ωB97M-V//ωB97X-D3(BJ) predicts that gaseous As2 (name: diarsenic) has a vertical ionization energy of 9.50 eV and an adiabatic ionization energy of 9.37 eV. r2SCAN-D4//ωB97X-D3(BJ) predicts that gaseous BMe2(OCH2CF3) (name: dimethyl(2,2,2-trifluoroethoxy)borane) (remark: not checked against measurements) has a vertical ionization energy of 10.35 eV and an adiabatic ionization energy of 9.58 eV. r2SCAN-D4//ωB97X-D3(BJ) predicts that gaseous Ge(O)Me (name: methyloxogermanium) (remark: not checked against measurements) has a vertical ionization energy of 9.03 eV, an adiabatic ionization energy of 8.13 eV, a vertical electron affinity of 1.64 eV, an adiabatic electron affinity of 1.91 eV and an anion vertical detachment energy of 1.95 eV. B2GP-PLYP-D3(BJ)//ωB97X-D3(BJ) predicts that gaseous GeCpCl3 (name: trichloro(cyclopentadienyl)germane) (remark: not checked against measurements) has a vertical ionization energy of 8.95 eV, an adiabatic ionization energy of 8.58 eV, a vertical electron affinity of 0.28 eV, an adiabatic electron affinity of 1.40 eV and an anion vertical detachment energy of 3.05 eV. ωB97M-V//ωB97X-D3(BJ) predicts that gaseous In(NH3) (name: ammineindium) (remark: not checked against measurements) has a vertical ionization energy of 4.89 eV, an adiabatic ionization energy of 4.92 eV, an adiabatic electron affinity (the anion is in loosely held pieces) of 0.12 eV and an anion vertical detachment energy (the anion is in loosely held pieces) of 0.40 eV. r2SCAN-D4//ωB97X-D3(BJ) gives gaseous BH(OH)2 (name: dihydroxyborane) (remark: not checked against measurements) a vertical ionization energy of 11.89 eV and an adiabatic ionization energy of 10.73 eV. r2SCAN-D4//ωB97X-D3(BJ) predicts that gaseous SnMe3(SiMe3) (name: trimethyl(trimethylsilyl)tin) (remark: not checked against measurements) has a vertical ionization energy of 8.08 eV and an adiabatic ionization energy of 7.35 eV. ωB97M-V//ωB97X-D3(BJ) predicts that gaseous SiF2(NH3) (name: amminedifluorosilicon) (remark: not checked against measurements) has a vertical ionization energy of 8.84 eV and an adiabatic ionization energy of 8.13 eV. B2GP-PLYP-D3(BJ)//ωB97X-D3(BJ) gives gaseous GaH2(OEt) (name: ethoxodihydridogallium) (remark: not checked against measurements) a vertical ionization energy of 10.13 eV, an adiabatic ionization energy of 9.30 eV, an adiabatic electron affinity of 0.19 eV and an anion vertical detachment energy of 1.08 eV. CCSD(T)//ωB97X-D3(BJ) predicts that gaseous BH2Br (name: bromoborane) has a vertical ionization energy of 10.90 eV and an adiabatic ionization energy of 10.82 eV. B2GP-PLYP-D3(BJ)//ωB97X-D3(BJ) gives gaseous Ge(OH)(dmamp) (name: (1-dimethylamino-2-methyl-2-propoxo)(hydroxo)germanium) (remark: not checked against measurements) a vertical ionization energy of 8.18 eV and an adiabatic ionization energy of 7.47 eV. B2GP-PLYP-D3(BJ)//ωB97X-D3(BJ) gives gaseous RhCp(C2H4) (name: (cyclopentadienyl)(ethylene)rhodium) (remark: not checked against measurements) a vertical ionization energy of 6.99 eV, an adiabatic ionization energy of 6.70 eV, a vertical electron affinity of 0.65 eV, an adiabatic electron affinity of 0.95 eV and an anion vertical detachment energy of 1.42 eV.